Calculated properties

compound; theory; energy referenced to the starting point [eV]
SiO2: α-quartz with 1 B and 2 N added, and 1 O and 1 Si removed, structure a84376; PBEsol; -1.59
Si: the Si(001) surface with 1 Br, 1 Cl, 1 Si and 1 H added, structure 6e0ccf; PBEsol; -0.75
InSe: monolayer InSe with 2 O and 1 H added, and 1 In and 1 Se removed, structure 45695a; PBEsol; -2.84
HfO2: the (−111) surface of monoclinic HfO2 with 1 Cl, 1 O and 3 H added, structure c4ddad; r2SCAN; -5.34